Simulation summary

Mo-site Co in moly disilicide (I4/mmm) was studied in RPBE on r2SCAN geometries (remark: not checked against measurements; may not be converged with the cell's size), where its Co impurity formation energy, referenced to bulk Co and bulk Mo equals 1.77 eV. Si-site Fe in 3C-carborundum (3C polytype, charge +2, spin 1, about Td symmetry, nucleus: Si with 4 C at 1.88 to 1.89 Å, 5.34 Å from the atom with the most spin, mean of 12 alike) was studied in HSE (remark: may be spin-contaminated; the isotropic part lacks core polarization), where its ²⁹Si A-tensor principal component of least magnitude equals -1.11 MHz, its ²⁹Si A-tensor principal component of second-largest magnitude equals -1.13 MHz and its ²⁹Si principal hyperfine coupling constant of largest magnitude equals -1.50 MHz. Within r²SCAN, an O atom (bonded to 1 In, 1 Ga and 1 Zn; 3.78 Å from the defect) at an O vacancy holding two H (charge 0; as two H on metals; the missing O was bonded to 3 In and 1 Zn; nearest metals Zn at 2.3 Å, In at 2.3 Å, In at 2.4 Å, In at 2.5 Å and In at 3.0 Å) in amorphous In-Ga-Zn oxide (In:Ga:Zn = 1:3:6) (remark: not checked against measurements; a learned potential made the glass; with the core hole its sign may differ) is found to have an initial-state oxygen 1s core-electron binding energy minus its mean value in the film without defects of 0.28 eV and a ΔE_B(O 1s, initial state) with respect to the same site in the defect-free cell of 0.03 eV. Within r2SCAN+rVV10, atomic N adsorbed on GaN(10-10), with one OH on each top Ga and one H on each top N (θ = 1.01 nm⁻²) (remark: not checked against measurements; at best metastable, as a reacted form is lower in r2SCAN+rVV10; a bond of the surface opens) is found to have an adsorption energy, negative when adsorption is favourable of -1.09 eV and a ΔE_ads relative to ½ N2(g) of 3.71 eV. the reaction SiH3Cl* → SiH2Cl* + H* on Si-terminated MnP-type RhSi(011) (axes b < a < c) precovered with 4.4 PF3 per nm² (1.58 nm² of surface per periodic cell) was studied in RPBE//rev-vdW-DF2 (remark: an adsorbed state may be short-lived; the reactant is unbound in this method, so this means little), where its activation energy from the adsorbed reactant equals 0.72 eV. Within r²SCAN, an O atom (bonded to 2 In and 1 Ga; to 3 In and 1 Ga without the defect; 3.71 Å from the defect) at an O vacancy with one H 3.2 Å away (charge -1; as H on metal; the missing O was bonded to 4 In; the metals nearest to the vacant site are In at 1.8 Å, In at 1.8 Å, In at 2.4 Å, In at 3.8 Å and In at 3.8 Å) in In-Ga-O in the amorphous phase (In:Ga at. ratio 3:1) (remark: such values missed their lab check; a learned potential made the glass; metals trap two of the electrons, and in HSE06 such forms are almost never as stable as charge +1) is found to have a ¹⁷O C_Q of -4.44 MHz and a η (EFG) of 0.10. O interstitial in 2:1:2 (In:Ga:Zn) amorphous In-Ga-Zn oxide (site mean) was studied in r2SCAN + transition-state theory (remark: a learned potential made the glass; not checked against measurements; it may sooner change its charge at most sites; a lower hop is often missed), where its log10(rate/s⁻¹) of O-O bond migration to a new O pair, lowest barrier, q = 0, T = 100 °C equals -0.7, its log10(rate/s⁻¹) of O-O bond migration to a new O pair, lowest barrier, q = 0, T = 250 °C equals 3.3 and its log10(rate/s⁻¹) of O-O bond migration to a new O pair, lowest barrier, q = 0, T = 400 °C equals 5.5. Within harmonic transition-state theory on optB88-vdW//rev-vdW-DF2, MoO2Br2* → MoO2Br* + Br* on Mo(110) precovered with 14.3 Al/nm² (1.12 nm² of surface per periodic cell) (remark: the same calculation in rev-vdW-DF2 missed its lab check on clean surfaces' barriers; an adsorbed state may be short-lived; it may split as it lands; may be too fast, as any rise to the separated fragments isn't counted) is found to have a log10(k_f/s⁻¹) at 200 °C of 10.8, a log10(k_f/s⁻¹) at 300 °C of 11.1 and a log10(k_f/s⁻¹) at 400 °C of 11.3. The reaction Zn-O + NH3 → Zn-NH2 + H-O of one molecule with one Zn-O bond in ZnSnO3 glass (avg. over 3 typical bond sites) was studied in r2SCAN+rVV10 (remark: barely checked against measurements; a learned potential made the glass; probably about 0.2 eV too low, to judge by coupled cluster on molecules; the search is unsure in glasses with a metal; at some sites it includes a lasting rearrangement of the glass; at some sites the energy may include a settling of the glass), where its relative TS energy ΔE_TS (w.r.t. the gas-phase reactant and guest-free glass) equals 1.68 eV. gaseous GaMe(Me-amd) (name: (N,N'-dimethylacetamidinato)(methyl)gallium) was studied in binary-encounter-Bethe (BEB) theory on G0W0 levels//ωB97X-D3(BJ) (remark: not checked against measurements), where its electron-impact total ionization cross section (TICS) at 50 eV equals 21.4 Å², its electron-impact total ionization cross section (TICS) at 70 eV equals 22.6 Å², its electron-impact total ionization cross section (TICS) at 100 eV equals 21.9 Å², its electron-impact total ionization cross section (TICS) at 200 eV equals 17.6 Å², its electron-impact total ionization cross section (TICS) at 500 eV equals 10.6 Å² and its electron-impact total ionization cross section (TICS) at 1000 eV equals 6.51 Å². Lu-doped antipolar orthorhombic Pbca HfO2 with 6.25% Lu on the cation sites and 1.56% charge-compensating O vacancies on the O sites (0% biaxial strain relative to the polar phase's (001) plane, lowest-energy orientation for this phase, one Hf30Lu2O63 SQS cell) was studied in r2SCAN+rVV10, where its average QTAIM atomic charge of Lu equals 2.20 e, its average QTAIM atomic charge of Hf equals 2.73 e and its average QTAIM atomic charge of O equals -1.37 e. Within r²SCAN, HfO2 in the polar orthorhombic Pca2_1 structure with Al replacing 3.12% and Y replacing 3.12% of the cations, charge-balanced by vacancies on 1.56% of the O sites (zero external stress, single Hf30AlYO63 SQS cell, concerted ferroelectric switching via tetragonal geometry) (remark: not checked against measurements; the tetragonal structure is distorted) is found to have a polarisation switching barrier of 55.6 meV per formula unit, a ΔE between final and initial polarization states, E_final − E_initial, with dopants kept on their original sites of 11.8 meV per formula unit and a switched charge density along c divided by two (P_s) of 46.0 μC cm⁻². Within r²SCAN, an O atom (bonded to 3 Ga; 3.51 Å from the defect) at an O vacancy (charge 0; the missing O was bonded to 3 Ga; nearest metals Ga at 1.4 Å, Ga at 2.2 Å, Ga at 2.8 Å, Zn at 3.3 Å and Ga at 3.3 Å) in amorphous Ga-Zn oxide (Ga:Zn = 2:1) (remark: not checked against measurements; a learned potential made the glass; with the core hole its sign may differ) is found to have an initial-state oxygen 1s core-electron binding energy minus its mean value in the film without defects of 0.65 eV and a ΔE_B(O 1s, initial state) with respect to the same site in the defect-free cell of 0.00 eV. Ru(CO)5* dissociation into Ru(CO)4* and CO* on O-precovered Ru(0001) (10.1 O/nm²) (1.59 nm² of surface per periodic cell) was studied in harmonic transition-state theory on rev-vdW-DF2 (remark: this method missed its lab check on clean surfaces' barriers; may be too fast, as any rise to the separated fragments isn't counted), where its common logarithm of the reaction probability per surface collision from the gas phase at 300 °C, layer blocking not included equals 0.0. Within r2SCAN+rVV10, Hf0.5Zr0.5O2 in the polar orthorhombic Pca2_1 structure with Al replacing 6.25% and Ti replacing 3.12% of the cations, charge-balanced by vacancies on 1.56% of the O sites (zero external stress, random alloy modelled by one Zr15Hf14Al2TiO63 SQS) (remark: not checked against measurements) is found to have a direction-averaged optical permittivity of 4.84. A substrate-free layer, 3.15 nm thick, parallel to the (100) plane of intermetallic OsAl (Pm-3m) (21 atomic layers thick, Al-terminated top and bottom, current in the [011] direction at 300 K) was studied in RPBE on rescaled r2SCAN geometries (remark: not checked against measurements), where its ballistic-limit G/W (chemical potential shift Δμ = -0.2 eV) equals 52.1 G₀/nm, its ballistic-limit G/W (chemical potential shift Δμ = -0.1 eV) equals 49.0 G₀/nm, its ballistic-limit G/W (chemical potential shift Δμ = +0.1 eV) equals 42.4 G₀/nm and its ballistic-limit G/W (chemical potential shift Δμ = +0.2 eV) equals 37.6 G₀/nm.